| formula | system | functional | remark | result |
|---|---|---|---|---|
| Si₃N₄ (amorphous, 4.3 NH₂ + 4.3 NH per nm²) | surface N atom (bonded to 3 Si, and to Zr of the adsorbate; 1.5 Å below the adsorbate-free surface's top heavy atom) beside intact adsorbed ZrCl4, adsorbed at an areal density of 0.86/nm² | PBEsol ΔSCF on r²SCAN+rVV10 geometries | its lab check passed, but had no case like this; one small patch, and a learned potential made the glass; the surface is metastable, as it has a lower form | N 1s XPS peak position on a binding-energy scale zeroed at the adsorbate-free surface's vacuum level and calibrated with one measured line 402.06 eV; XPS chemical shift of N 1s from the substrate component 0.90 eV |
| α-cristobalite SiO₂ (101) with silanol number αOH = 4.9 nm⁻² (single silanols) | N atom (in C4H12N2Si; bonded to 2 C and Si) of the adsorbed product of the step O-SiH(NMe2)2* + H → O-Si(NMe2)2* + H2 (earlier: SiH(NMe2)3 binds at O-H and loses NMe2 as HNMe2), adsorbed at an areal density of 0.61/nm² | r²SCAN ΔSCF on r²SCAN+rVV10 geometries | its lab check passed, but had no case like this; the product may have lower forms | N 1s XPS peak position on a binding-energy scale zeroed at the adsorbate-free surface's vacuum level and calibrated with one measured line 404.13 eV |